- LuRuS2 (R-3m), (11-20) surface plane, 3.9 Å slab: DFT (PBE) density of states within about 0.2 eV of the Fermi energy 0.977 states/eV per atom
- Ga2NP (P3m1), (11-20) surface plane, 5.3 Å slab: r2SCAN meta-GGA (remark: doubtful: it includes the strain energy of another functional's geometry) γ_surf 0.70 J/m²
- ZnHgSSe (R3m): PBE0@PBE computed minimum direct band gap 1.901 eV
- BeZn2S2Se (Imm2), (010) surface plane, 16.7 Å slab: DFT (PBE) IP 5.83 eV